With HSE06, we obtain for MgSbS2Br in C2/m a theoretical direct gap E_g^dir of 2.70 eV.
Calculations on lutetium oxyhydride in P4/nmm with r²SCAN yield a theoretical direct gap E_g^dir of 2.45 eV.